Simulation summary

Within r²SCAN, Au7Cu3 (space group C2/m) is found to have a ρ of 16.46 g/cc, a signed distance to the hull of all other phases (positive above) of 19 meV/atom, an atomization energy per atom of 3.59 eV/atom and a total DOS at the Fermi energy of 0.27 per eV per atom.
Sc8As4S3 (space group R-3m) was studied in r²SCAN, where its ρ equals 4.16 g/cc, its signed distance to the hull of all other phases (positive above) equals 38 meV/atom, its atomization energy per atom equals 5.19 eV/atom and its total DOS at the Fermi energy equals 0.45 per eV per atom.
Within r²SCAN, AuSb2Tb (space group P4/nmm) is found to have a ρ of 10.27 g/cc, a signed distance to the hull of all other phases (positive above) of 62 meV/atom and a total DOS at the Fermi energy of 0.30 per eV per atom.
PbS2 (lead(IV) sulfide) (space group P63mc) was studied in optB86b-vdW, where its ρ equals 6.34 g/cc, its signed distance to the hull of all other phases (positive above) equals 369 meV/atom and its total DOS at the Fermi energy equals 0.21 per eV per atom.
Within r²SCAN, MAX-phase Hf2NSn is found to have a ρ of 12.24 g/cc, a signed distance to the hull of all other phases (positive above) of 65 meV/atom, an atomization energy per atom of 6.28 eV/atom and a total DOS at the Fermi energy of 0.37 per eV per atom.
Within r²SCAN, Al4Ge2Mg2Rh (space group I4/mmm) is found to have a ρ of 4.21 g/cc, a signed distance to the hull of all other phases (positive above) of 25 meV/atom, an atomization energy per atom of 3.86 eV/atom and a total DOS at the Fermi energy of 0.14 per eV per atom.
TlSe-type thallium monosulfide was studied in r2SCAN+rVV10, where its ρ equals 7.61 g/cc, its signed distance to the hull of all other phases (positive above) equals -1 meV/atom and its atomization energy per atom equals 3.04 eV/atom. When TlS (I4/mcm) is measured, the density is 7.62 g/cm³ (tetragonal).
Within r²SCAN, HfNbO4 (space group I41md) is found to have a ρ of 7.54 g/cc, a signed distance to the hull of all other phases (positive above) of 87 meV/atom and an atomization energy per atom of 7.24 eV/atom.